First-principles data

## diffusion of the interstitial C along the coincidence interface of C54 TiSi2(001) with N-terminated wurtzite AlN(000-1), matched at 4:9 surface cells, rotated by 0.1°, AlN strained by 2.5% and 1.9%, with a the shortest axis and c the longest
PBEsol results
remark: the same calculation in r2SCAN missed its lab check; an idealized interface
segregation energy from the same defect in bulk TiSi2 (negative if bound): -2.16 eV

## HfF4 (100), reaction Hf(NH2)2* + F* + NH3(g) → Hf(NH2)3* + HF(g) at a top Hf atom (originally bonded to 6 F), surface area of 1.52 nm² per cell
ωB97M-V//r2SCAN+rVV10 results
remark: not checked against measurements
reaction energy of the ligand's uptake: 0.85 eV

## the reaction Ru(C2H5)Cp(CO)2* → Ru(cyclo[CCHCHCHCH])(C2H5)(CO)2* + H* on Ru(10-15) precovered with 4.1 C2H5 per nm², 1.69 nm² cell
harmonic transition-state theory on r2SCAN+rVV10//rev-vdW-DF2 results
remark: the same calculation in rev-vdW-DF2 missed its lab check on clean surfaces' barriers; the barrier may be far too high, as the path may not begin at the reactant's lowest pose; may be too fast, as any rise to the separated fragments isn't counted
log10 of the forward rate constant in s⁻¹ (200 °C): 7.6
log10 of the forward rate constant in s⁻¹ (300 °C): 8.5
log10 of the forward rate constant in s⁻¹ (400 °C): 9.2

## clean silicon (111) surface with a 2×2 array of adatoms, reaction PH2C(CH3)3(g) → PH2* + C(CH3)3* (dissociative adsorption; PH2 goes to the Si rest atom and C(CH3)3 to the Si adatom) at an adatom and the nearest rest atom (bare Si and bare Si), A = 1.54 nm² per surface cell
RPBE//r2SCAN+rVV10 results
remark: not checked against measurements; the surface has already gained unpaired spins
adsorption energy before reaction (negative if bound): -0.15 eV

## amorphous In-Ga-Zn-O (In:Ga:Zn = 5:1:3), Ga atom (bonded to 5 O; to 4 O without the defect; 3.36 Å from the defect) at an O vacancy with one H 2.5 Å away (charge -1; as H on metal; the missing O was bonded to 2 In, 1 Ga and 1 Zn; the metals nearest to the vacant site are In at 1.8 Å, In at 1.9 Å, In at 2.7 Å, In at 3.3 Å and Ga at 3.6 Å)
r2SCAN results
remark: such values missed their lab check; a learned potential made the glass; it may ionize in a larger cell; metals trap two of the electrons, and in HSE06 such forms are almost never as stable as charge +1
quadrupole coupling C_Q of ⁷¹Ga: 11.2 MHz
field-gradient asymmetry η: 0.89

## HfZrO4 (#7), Ga–N defect pair (Ga_Hf–N_O), ordered phase of the alloy, minimum-energy defect configuration at each q
DD-r2SCAN results
remark: not checked against measurements
relaxation volume (charge -2, Fermi level at the valence band top): 2.8 Å³
relaxation volume (charge -2, Fermi level at the conduction band bottom): -1.5 Å³
slope of the formation energy with tensile biaxial strain in the (001) plane (charge -2, Fermi level at the valence band top): -7 meV/%
slope of the formation energy with tensile strain under uniaxial stress along [100] (charge -2, Fermi level at the valence band top): 39 meV/%

## GaN, B–Fe defect pair (B_Ga–Fe_Ga), charge +1, spin 3, about C1 symmetry, nucleus: Fe with 4 N at 1.94 to 2.06 Å, part of the defect and with the most spin
HSE06 results
remark: a state with opposed spins is lower; not HSE06's ground state
net spin on the atom (in its Voronoi cell): 4.147 electrons
net s spin on the atom (in its PAW sphere): 0.018 electrons
net p spin on the atom (in its PAW sphere): 0.088 electrons
net d spin on the atom (in its PAW sphere): 3.945 electrons

## GaAs, B–Cu defect pair (B_Ga–Cu_Ga), charge -2, Cs symmetry, local vibrational mode: the 2nd highest of 3
r2SCAN results
harmonic wavenumber: 476 cm-1
harmonic wavenumber (64-site cell, one k-point): 479 cm-1
harmonic wavenumber (¹⁰B in place of ¹¹B at the defect's B): 498 cm-1

## AlP (F-43m) with Sn on 6.25% of the Al sites (1.5×10²¹ cm⁻³), periodic array of neutral dopants, at the undoped r2SCAN lattice, no spin-orbit coupling
LAK on r2SCAN geometries results
remark: the same calculation in HSE06 missed its lab check; the Fermi level is uncertain
Fermi level above the valence band edge: 2.782 eV

## non-crystalline SiO2 with F, in reconstructed form, one impact of a neutral 25 eV F atom, at normal incidence, lateral offsets 0.56 Å from F (1.4 Å down from the top) and 0.92 Å from Si (2.3 Å down from the top), surface at 0 K, at F_max on the projectile
r2SCAN+rVV10 on r2SCAN geometries results
remark: not checked against measurements; one trajectory, not a mean; a learned potential made the glass
potential energy (relative to the slab at rest and the projectile far away): 10.28 eV

## interstitial Ge in amorphous W50Si20N30, geometry-optimized from the largest cavities, site average
r2SCAN results
remark: a learned potential made the glass
Bader charge of Ge (at the easiest hop's saddle): -0.14 e
Bader volume of Ge (at the easiest hop's saddle): 15.6 Å³
magnetic moment of Ge (at the easiest hop's saddle): 0 μB
distance from Ge to its nearest atom (at the easiest hop's saddle): 2.28 Å

## Ni2Al3 (P-3m1), Zn on Ni's site
optB86b-vdW on r2SCAN geometries results
remark: not checked against measurements
solution energy (against bulk Zn and bulk Ni): 1.42 eV